| compound | system | theory | result |
|---|---|---|---|
| TS of the protolysis Mo(CH2CHCH2)4(g) + HCl(g) → Mo(CH2CHCH2)3Cl(g) + CH3CHCH2(g) | S = 0 pathway, step 1 of 2 | ωB97X-D3(BJ) | r(H–C) for the bond made in the reaction 1.35 angstrom; Mayer bond index of the H-C bond that the reaction creates 0.41 |
| transition state of the gas-phase protolysis Ti(CH3)2Cp2 + HCOOH → Ti(HCOO)(CH3)2Cp + CpH | singlet pathway | ωB97X-D3(BJ) | length of the developing hydrogen–carbon bond 1.41 angstrom; MBO(H···C) for the bond being formed 0.46 |